{"compound": "BaMg2", "space_group": "P63/mmc", "system": "r2SCAN structure", "method": "LAK + Boltzmann transport with a constant mean free path", "remark": "not checked against measurements", "orbital magnetoresistance with the field perpendicular to the current (three-axis average, field × mean free path = 100 T nm) [%]": 2.8, "orbital magnetoresistance with the field perpendicular to the current (three-axis average, field × mean free path = 1000 T nm) [%]": 74, "longitudinal orbital magnetoresistance Δρ/ρ at Bℓ = 100 T nm, averaged over three axes [%]": 1.1, "longitudinal orbital magnetoresistance Δρ/ρ at Bℓ = 1000 T nm, averaged over three axes [%]": 16}
{"compound": "ScNi2Si2", "space_group": "I4/mmm", "system": "r2SCAN structure", "method": "HSE06 + Boltzmann transport with a constant mean free path", "remark": "not checked against measurements", "orbital magnetoresistance with the field perpendicular to the current (three-axis average, field × mean free path = 100 T nm) [%]": 0.71, "orbital magnetoresistance with the field perpendicular to the current (three-axis average, field × mean free path = 1000 T nm) [%]": 23, "longitudinal orbital magnetoresistance Δρ/ρ at Bℓ = 100 T nm, averaged over three axes [%]": 0.36, "longitudinal orbital magnetoresistance Δρ/ρ at Bℓ = 1000 T nm, averaged over three axes [%]": 12}
{"compound": "Nb₃Te", "space_group": "Pm3̄n", "system": "structure optimized with r2SCAN", "method": "LAK + Boltzmann transport with a constant mean free path", "remark": "not checked against measurements", "orbital magnetoresistance with the field perpendicular to the current (three-axis average, field × mean free path = 100 T nm) [%]": 1.6, "orbital magnetoresistance with the field perpendicular to the current (three-axis average, field × mean free path = 1000 T nm) [%]": 33, "longitudinal orbital magnetoresistance Δρ/ρ at Bℓ = 100 T nm, averaged over three axes [%]": 0.30, "longitudinal orbital magnetoresistance Δρ/ρ at Bℓ = 1000 T nm, averaged over three axes [%]": 4.3}
{"compound": "dhcp La", "space_group": "P63/mmc", "system": "r2SCAN structure", "method": "HSE06 + Boltzmann transport with a constant mean free path", "remark": "not checked against measurements; the structure isn't fully relaxed; the lattice has imaginary phonons at 295 K in one or more functionals", "orbital magnetoresistance with the field perpendicular to the current (three-axis average, field × mean free path = 100 T nm) [%]": 3.5, "orbital magnetoresistance with the field perpendicular to the current (three-axis average, field × mean free path = 1000 T nm) [%]": 53, "longitudinal orbital magnetoresistance Δρ/ρ at Bℓ = 100 T nm, averaged over three axes [%]": 1.9, "longitudinal orbital magnetoresistance Δρ/ρ at Bℓ = 1000 T nm, averaged over three axes [%]": 26}